1. Ni3GeTe2 [No. 194], atomically thin sheet, 1 layer thick: r2SCAN+rVV10 density of states within about 0.2 eV of the Fermi level 0.540 states/eV per atom